Simulation summary

Calculations on AgAlBeCdS$_4$ (space group I$\bar{4}$, #82) with r2SCAN+rVV10 yield a ρ of 4.02 g/cm3, a decomposition energy (negative if stable) of 18 meV atom⁻¹ and an atomization energy per atom of 3.99 eV per atom.

Calculations on TaV2C2 (space group R-3m) with r²SCAN yield a ρ of 9.21 g/cm3, a decomposition energy (negative if stable) of 65 meV atom⁻¹, an atomization energy per atom of 7.08 eV per atom and a DOS at E$_F$ of 0.49 per eV per atom.

In experiments on O20V5W3 (monoclinic, R-Nb2O5 type, C2/m), the density is 5.21 g/cm³ (X-ray density). With r2SCAN+U, we obtain for O$_{20}$V$_5$W$_3$ (space group P1, #1) a ρ of 5.27 g/cm3 and a decomposition energy (negative if stable) of 26 meV atom⁻¹.

Calculations on FeO$_4$Rh$_2$ (space group I4$_1$/amd, #141) with r2SCAN+U yield a ρ of 6.86 g/cm3 and a decomposition energy (negative if stable) of 45 meV atom⁻¹.

In experiments on Al7Cu2Fe (P4/mnc), the density is 4.3 g/cm³ (tetragonal, β(FeCu)). Calculations on Al$_7$Cu$_2$Fe (space group P4/mnc, #128) with r²SCAN yield a ρ of 4.29 g/cm3, a decomposition energy (negative if stable) of 9 meV atom⁻¹, an atomization energy per atom of 3.97 eV per atom and a DOS at E$_F$ of 0.24 per eV per atom.

Calculations on AsC$_3$Ti$_4$ (space group P6$_3$/mmc, #194) with GGA-PBEsol yield a ρ of 5.52 g/cm3, a decomposition energy (negative if stable) of 2 meV atom⁻¹ and a DOS at E$_F$ of 0.48 per eV per atom.

Calculations on B$_2$Mo$_2$Zn (space group P4/mbm, #127) with r²SCAN yield a ρ of 8.53 g/cm3, an atomization energy per atom of 5.24 eV per atom and a DOS at E$_F$ of 0.659 per eV per atom.

Calculations on O$_4$WY (space group Cmmm, #65) with r2SCAN+U yield a ρ of 7.13 g/cm3 and a decomposition energy (negative if stable) of 74 meV atom⁻¹.

With r2SCAN+rVV10, we obtain for TcIn15Al16Sb31Se (space group Cm, No. 8) a ρ of 5.03 g/cm3, a decomposition energy (negative if stable) of 64 meV atom⁻¹, an atomization energy per atom of 3.24 eV per atom and a DOS at E$_F$ of 0.00 per eV per atom.

With r2SCAN+rVV10, we obtain for AlB (space group R3m, #160) a ρ of 2.83 g/cm3, a decomposition energy (negative if stable) of 100 meV atom⁻¹, an atomization energy per atom of 4.98 eV per atom and a DOS at E$_F$ of 0.17 per eV per atom.

In experiments on HgTe (F-43m), the cohesive energy is 1.64 eV per atom. In experiments on HgTe (coloradoite, F-43m), the density is 8.0855 g/cm³ (X-ray). Calculations on wurtzite mercury(II) telluride with r2SCAN+rVV10 yield a ρ of 7.82 g/cm3, a decomposition energy (negative if stable) of 8 meV atom⁻¹, an atomization energy per atom of 1.75 eV per atom and a DOS at E$_F$ of 0.00 per eV per atom.

Calculations on trizinc diborate (space group Pnnm, #58) with r²SCAN yield a ρ of 5.00 g/cm3, a decomposition energy (negative if stable) of 63 meV atom⁻¹ and an atomization energy per atom of 5.12 eV per atom.